Calculated properties

Crystal & Symmetry & Case & Method & Result \\
\hline
hexagonal ordered RhZn$_2$Ge$_{0.5}$Si$_{0.5}$ & P$\bar{6}$m2 & Pt$_\text{Rh}$ (next to 3 Ge and 8 Zn), 1/8 substitution & r2SCAN meta-GGA & density of states within about 0.4 eV of the Fermi level 0.168 states/eV per atom \\
Ca3Mg7In4 & P-1 & neutral H interstitial, 28-atom cell & vdW-DF & density of states within about 0.4 eV of the Fermi level 0.448 states/eV per atom \\
Ti5MoCo4 & P4/mmm & Hf substituting for Ti (site 2 of 3), 1 in 20 & N12 & density of states within about 0.4 eV of the Fermi level 1.135 states/eV per atom \\
rhombohedral Al$_8$C$_3$N$_4$ & R$\bar{3}$m & Li$_\text{Al}$ (next to 1 C and 3 N), 1/24 substitution & DFT (PBEsol) & density of states within about 0.4 eV of the Fermi level 0.147 states/eV per atom \\
cubic YRhSb & F$\bar{4}$3m & Lu$_\text{Y}$, 1/8 substitution & vdW-DF2 & density of states within about 0.4 eV of the Fermi level 0.937 states/eV per atom \\
hexagonal Ti$_6$BSb$_2$ & P$\bar{6}$2m & Hf$_\text{Ti}$ (14-fold site), 1/18 substitution & r2SCAN+D3(BJ)-ATM+SOC & density of states within about 0.4 eV of the Fermi level 0.569 states/eV per atom \\
Mg8FePt11Pd8 & Cm & - & DFT (PBEsol) & density of states within about 0.4 eV of the Fermi level 0.599 states/eV per atom; spin polarisation near the Fermi level -11.34 %; largest spin moment on one atom 3.135 μB \\
cubic ScPdNi$_4$ & F$\bar{4}$3m & - & DFT-LDA & density of states within about 0.4 eV of the Fermi level 1.302 states/eV per atom \\
La3Pt4Ge4 & Immm & - & HSE06 hybrid DFT & density of states within about 0.4 eV of the Fermi level 0.506 states/eV per atom \\
rhombohedral WRu$_3$Ge$_4$ & R3 & - & OFR2 & density of states within about 0.4 eV of the Fermi level 0.612 states/eV per atom \\
ZrCu5Al7 & C2 & neutral Al-on-Cu antisite (next to 6 Al and 4 Cu), 26-atom cell & HSE06 hybrid DFT & density of states within about 0.4 eV of the Fermi level 0.223 states/eV per atom \\
YRh4Ga2Al & R-3m & neutral Rh-on-Ga antisite, 32-atom cell & r2SCAN+SOC & density of states within about 0.4 eV of the Fermi level 0.354 states/eV per atom \\